Calculated properties

We ran DFT (r2SCAN) on Lu2VAsO8 (I-4m2) and found that its K_0 is 151 GPa.
We ran MACE-MPA-0 (machine-learned potential) on intermetallic Y₃Ag₂ (P4/mbm) and found that its K_0 is 49 GPa.
We ran DFT (r2SCAN) on ordered In₀.₅Al₀.₅GaO₃ (R3) and found that its K_0 is 217 GPa.
We ran MACE-MPA-0 (machine-learned potential) on HfSnSi₂O₈ (P-1) and found that its K_0 is 220 GPa.
We ran DFT-PBE on MgHfO3 (R-3) and found that its K_0 is 150 GPa.
When the beryllium lanthanum yttrium oxide Be₂LaYO₅ (Cc) is calculated with SevenNet-l3i5 (machine-learned potential), the K_0 is 137 GPa.
We ran rigid-ion Morse (force field) on ordered Sn₀.₂₅Ge₀.₂₅Si₀.₅O₂ (Pmmm) and found that its K_0 is 278 GPa.
We ran MACE-MPA-0 (machine-learned potential) on ordered Sc₀.₂₅In₀.₅Al₀.₂₅N (Pmmm) and found that its K_0 is 192 GPa.
When intermetallic CoPt (Pmma) is calculated with MEAM (force field), the K_0 is 225 GPa.
When ordered In₀.₅Ga₀.₅N (C2/m) is calculated with PET-OMat-S (machine-learned potential), the K_0 is 173 GPa.
We ran DFT-PBE on Al2InGa2P5 (Imm2) and found that its K_0 is 75 GPa.
We ran PET-MAD-S 1.6 (machine-learned potential) on the indium aluminum gallium arsenide In₄AlGaAs₆ (C222) and found that its K_0 is 59 GPa.
When Nb₂V₂CN₃ (Cm) is calculated with PET-MAD-S 1.6 (machine-learned potential), the K_0 is 259 GPa.
We ran DFT-PBEsol on FeTi₂S₂Se₂ (C2/m) and found that its K_0 is 118 GPa.
When Co₃Ni₃Sn₄Te₃S (Cm) is calculated with SevenNet-l3i5 (machine-learned potential), the K_0 is 53 GPa.
When antifluorite K₂S is calculated with DFT-PBE, the K_0 is 18 GPa.